DFT results

| formula | space group | system | theory | calculated VBM–CBM gap [eV] |
|---|---|---|---|---|
| MgCa | Pm-3m | - | GW (G0W0 from PBE) | 0.00 |
| CoPtIr<sub>2</sub>Ge<sub>2</sub>Si<sub>6</sub> | Pm | -2% equibiaxial strain in (001) | r2SCAN | 0.00 |